1. OH-terminated amorphous SiO2 (4.1 OH nm⁻²), reaction O-H* + Hf(NMe2)4 → O-Hf(NMe2)3* + HNMe2 (Hf(NMe2)4 = tetrakis(dimethylamido)hafnium) at a full inhibitor layer of 1,2,4-triazole (bound by triazole + OH* → C2H2N3* + H2O; 3.4 per nm²), less one molecule per cell,, supercell area 1.45 nm², p_gas = 10 Pa: transition-state theory on optB88-vdW//r2SCAN+rVV10 (remark: not checked against measurements; from a constrained structure, not a true saddle; one patch of a glass that a learned potential made; the slab has a lower form; with estimated vibrations) log10(k_rev/s⁻¹) at 250 °C 11.6, lg of the reactive collision probability at the surface at 250 °C 0.0
2. aqueous Si(OH)3-H + OH⁻ reaction (Si-H bond broken), associative attack at 1 molar etchant, with 3 more water molecules included explicitly: r2SCAN-D4/SMD//B3LYP-D4 (remark: this method missed its lab check) ΔG‡ at 25 °C (maximum rise in G from the reactants or any prior minimum) 51.0 kJ mol⁻¹, decadic logarithm of the Eyring–Polanyi rate per bond in s⁻¹ at 25 °C with etchant at 1 mol dm⁻³ 3.9
3. bcc-W(110)/O/fcc-Cu(111) heterostructure with oxygen at an areal density of 3 atoms/nm², stack given from the bottom upwards, 14:18 matched surface cells, coherency strain up to 1.3%, azimuthal misorientation 6° between successive crystals' close-packed rows: r²SCAN (remark: an idealized interface) mean Bader charge of the interlayer's O atoms -1.18 e, minimum O–Cu separation 1.96 Å, minimum O–W separation 1.97 Å
4. WSi2 (I4/mmm), C11b structure, uniaxial tension along [101], all other stress components relaxed: r²SCAN (remark: past the first instability in r2SCAN) transverse strain along [010] at 12.5% tensile strain -2.2 %, transverse strain along [010] at 15% tensile strain -2.8 %, transverse strain along [010] at 17.5% tensile strain -3.4 %
5. Pt5ZnP (P4/mmm), r2SCAN structure: r2SCAN+SOC + Boltzmann transport with a constant mean free path (remark: not checked against measurements) orbital magnetoresistance with the field perpendicular to the current (three-axis average, field × mean free path = 100 T nm) 1.0 %, orbital magnetoresistance with the field perpendicular to the current (three-axis average, field × mean free path = 1000 T nm) 29 %, three-axis-averaged longitudinal orbital magnetoresistance at Bλ = 100 T·nm 0.27 %, three-axis-averaged longitudinal orbital magnetoresistance at Bλ = 1000 T·nm 10 %
6. NiSi (Pnma), freestanding 1.67-nm-thick (001)-oriented thin film, atomic layers: 24, termination: Si on Ni (both surfaces), as-cut outer layer spacing: 0.59 Å: r²SCAN optimized spacing between layers 1 and 2, counted from the top surface 0.464 Å, optimized spacing between layers 2 and 3, counted from the top surface 0.630 Å, optimized spacing between layers 3 and 4, counted from the top surface 0.497 Å
7. gaseous Mo(CO)3(NH3)⁺, doublet, cation of: amminetricarbonylmolybdenum: B2GP-PLYP-D3(BJ)//ωB97X-D3(BJ) quartet–doublet electronic energy gap (EQ − ED) 0.56 eV
8. gas-phase ion-pair formation e⁻ + Si(NMe2)(OMe)2 → Si(NMe2)(OMe)⁺ + OCH3⁻ + e⁻: ωB97M-V//ωB97X-D3(BJ) (remark: not checked against measurements) thermodynamic threshold energy at 0 K 9.22 eV
9. ScAl7N8 (Cm), interstitial Mo (Mo_i), ordered alloy: HSE06 (remark: a lower state may be missing; a further charge may be stable; this method missed its lab check) maximum stable charge state 5 e, lowest stable net charge 0.00 e
10. OH-terminated amorphous HfO2 (6.7 OH nm⁻²), reaction O-[C3H9Si]* + HfCl4 → O-HfCl3* + [C3H9Si]Cl at a full inhibitor layer of (dimethylamino)trimethylsilane (bound by SiMe3(NMe2) + H* → SiC3H9* + C2H7N; 2.5 per nm²), supercell area 1.19 nm², p_gas = 10 Pa: transition-state theory on optB88-vdW//r2SCAN+rVV10 (remark: not checked against measurements; one patch of a glass that a learned potential made; with estimated vibrations) log10(k/s⁻¹) from the adsorbed state at 250 °C 2.5
11. (0001) surface of β-Si3N4 with NH2 and NH coverages of 6.0 and 6.0 nm⁻², C atom (in C10H14IrO4; bonded to 3 H and C; one of 4 alike) of the adsorbed product of the step N-H* + Ir(acac)3 → N-Ir(acac)2* + Hacac, at a coverage of 0.67/nm²: HSE06 ΔSCF on r2SCAN+rVV10 geometries (remark: not checked against measurements; the product may have lower forms) core-level C 1s binding-energy shift (relative to C bonded to 3 H and C in gaseous Ir(acac)3) -0.41 eV
12. the gas-phase reaction Al(dmap)(CH3)2 → Al(CH3N(CH2)CH2CH(CH3)O)(CH3) + CH4, dmap: 1-dimethylamino-2-propoxide: r2SCAN-D4//PBE0-D3(BJ) (remark: the same calculation in ωB97M-V missed its lab check on main-group barriers) Eyring activation enthalpy at 298 K (single step) 222.6 kJ mol⁻¹
13. SiH4/W2N(001) (clean surface, tetragonal β-Mo2N-type phase), coverage 0.68 per nm², reacted: split into SiH (on W) and 3 × H (on W), 3 Si-H bonds opened: RPBE (remark: the same calculation in r2SCAN+rVV10 missed its lab check; the surface is metastable, as it has a lower form) reactive adsorption energy from the gas (negative if exothermic) -2.95 eV
14. gas-phase reaction MnCp(CO)2(NH3) → MnCp(CO)2 + NH3: a collision-limit estimate on ωB97M(2)//PBE0-D3(BJ) (remark: not checked against measurements; far from the other functionals; a ground state's spin is unsure) log10 of an upper bound on the high-pressure rate constant in s⁻¹ at 200 °C -1.9, log10 of an upper bound on the high-pressure rate constant in s⁻¹ at 300 °C 1.7, log10 of an upper bound on the high-pressure rate constant in s⁻¹ at 400 °C 4.3
15. the gas-phase dissociation AlH2(NHMe)⁺ → AlH2⁺ + NHMe: ωB97M-V//ωB97X-D3(BJ) (remark: not checked against measurements) dissociation energy (T = 0 K) 2.71 eV
16. Sr2N (R-3m): r²SCAN (remark: without dispersion, so weakly bound layers or chains may lie too far apart) a (hexagonal axes) 3.836 Å, lattice parameter c (hexagonal setting) 21.034 Å
17. MoF6 adsorbed on a bare TiSi2 (C54) (001) slab, coverage 0.64 per nm², reacted: split into MoF4 (on Si and Ti) and 2 × F (on Ti), 2 Mo-F bonds opened: rev-vdW-DF2 (remark: not checked against measurements; the thin slab distorts; the surface is metastable, as it has a lower form; other products may be lower) reactive adsorption energy from the gas (negative if exothermic) -6.77 eV
18. H/Si0.5Ge0.5(100)-(2×1) with two H per dimer, one on each atom, C atom (in C5H11O2; bonded to H, 2 O and C) of reacted tBuCOOH (turned into C5H11O2 (with H from the slab, on Si)), at a coverage of 0.82/nm²: PBEsol ΔSCF on r2SCAN+rVV10 geometries (remark: one random arrangement of the alloy; other products may be lower) BE(C 1s) relative to E_vac of the surface prior to adsorption (single-line experimental calibration) 292.26 eV
19. gas-phase reaction Zr(N(CH3)2)3Cp → Zr(N(CH3)2)2(CH3N)Cp + CH3: a collision-limit estimate on ωB97M-V//PBE0-D3(BJ) with Lindemann falloff (remark: not checked against measurements) upper-limit log10 k (k in s⁻¹) at 300 °C with 100 Pa of N2 as bath gas -11.3
20. monoclinic ZrO2 (P2_1/c), Ru atom occupying a Zr lattice site (Ru_Zr), spin magnetic moments of 1 and 0 μB in charge states -1 and -2, respectively: HSE06 (remark: the host also self-traps holes; such values missed their lab check) FWHM at 0 K of the luminescence from hole capture by a centre of charge -2 0.52 eV
21. rutile GeO2 (P4_2/mnm), Mo atom occupying a Ge lattice site (Mo_Ge), ground-state structure at each charge state q: HSE06 (remark: not checked against measurements) charge-state +1 relaxation volume, Fermi level pinned to the valence band edge 5.1 Å^3, trace of the relaxation volume tensor for q = +1, EF at the CBM 13.6 Å^3
22. gaseous [MgF2]2, name: magnesium difluoride dimer: ωB97M-V without VV10//ωB97X-D3(BJ) (remark: not checked against measurements) orientationally averaged static electronic polarizability 4.85 Å^3
23. CH3CH(ads) → CH3(ads) + CH(ads) on Ir(111): r2SCAN+rVV10//rev-vdW-DF2 (remark: the same calculation in rev-vdW-DF2 missed its lab check) activation barrier relative to the adsorbed reactant 0.87 eV
24. CH2NC/Cu(111): rev-vdW-DF2 shortest C–Cu bond length between adsorbate and surface 1.96 Å, longest C-N bond length in the adsorbate 1.28 Å, carbon–hydrogen bond length in the adsorbate 1.09 Å